DFT results

A surface O atom (bonded to 3 Ti; accepting an H bond from N; 0.1 Å below the adsorbate-free surface's top heavy atom) beside reacted N2H4 (turned into H5N2 (with H from the slab, with no bond to the surface)) on fully oxygen-covered TiN(111), with the O adatoms extending the N sublattice and a third of them carrying H (coverage = 1.08/nm2) was studied in r2SCAN+rVV10 (remark: an idealized termination; other products may be lower), where its O-Ti bond length (min) equals 2.00 Å, its length of the longest oxygen–titanium bond equals 2.05 Å and its H···A hydrogen-bond length (accepted from N) equals 1.61 Å.